DFT results

* titanium aluminium carbide 312 MAX phase, point defect Cl_C, 1 in 16: LDA (remark: doubtful: it includes the strain energy of another functional's geometry) substitutional energy 0.87 eV
* AlB2 (aluminium diboride) (P6/mmm), point defect Si_Al, 1 in 8: HSE06 substitutional energy 2.16 eV
* FeSc2Si2 (C2/m), point defect Al_Si (3-fold site), 1 in 12: PET-OMat-S (machine-learned potential) substitutional energy 1.22 eV
* Zr2RuGa8 (P4/mmm), Cd substituting for Ga (site 2 of 3), 1 in 32: HSE06 (remark: doubtful: it includes the strain energy of another functional's geometry) substitutional energy 0.23 eV
* ordered Zr0.5Ti0.5Te2 (P2/m), point defect In_Ti, 1 in 4: r2SCAN-L (remark: doubtful: it includes the strain energy of another functional's geometry) substitutional energy 1.94 eV
* Ge2ZrF8 (C2/m), point defect O_F (site 3 of 3), 1 in 32: LDA (remark: doubtful: it includes the strain energy of another functional's geometry) substitutional energy 2.03 eV
* Mg2SiO4 (Cmc21), C substituting for O (site 1 of 4), 1 in 24: PBEsol substitutional energy 8.37 eV
* Hf4FeP (P4/mcc), Cl substituting for P, 1 in 4: PET-MAD-S 1.6 (machine-learned potential) substitutional energy 1.70 eV